Calculated properties

amorphous InGaZnO4 of low density (4.75 g/cm³), O atom (bonded to 2 In and 2 Zn; 3.16 Å from the defect) at interstitial H (charge -1; as H on metal; nearest metals In at 1.9 Å, Zn at 1.9 Å, In at 2.3 Å, Ga at 3.1 Å and In at 3.3 Å) by LAK on r²SCAN geometries (remark: such values missed their lab check; a learned potential made the glass; usually not the lowest form at this charge; includes a lasting rearrangement of the glass) -> C_Q(¹⁷O) -3.04 MHz